Simulation summary

r2SCAN with HSE06 band edges run on YRh5 on CdTe(110) (remark: this method failed its lab check) finished: electron Schottky barrier = 0.04 eV, hole Schottky barrier = 1.21 eV
r2SCAN with HSE06 band edges run on La5Si3/CdSe(000-1) metal-semiconductor junction (remark: this method failed its lab check) finished: electron Schottky barrier = -0.72 eV, hole Schottky barrier = 2.14 eV
r2SCAN with HSE06 band edges run on Pd on Ge(001) finished: electron Schottky barrier = 0.59 eV, hole Schottky barrier = 0.07 eV [observed: Pd on Ge: Schottky barrier for electrons 0.463 eV (single crystal, (111) face, 2.5e+15 carriers per cm³, 298 K, Sb-doped n-type, mean of Gaussian distribution over contacts, C-V)]
r2SCAN with HSE06 band edges run on Yb/GaN(0001) metal-semiconductor junction (remark: this method failed its lab check) finished: electron Schottky barrier = 0.74 eV, hole Schottky barrier = 2.41 eV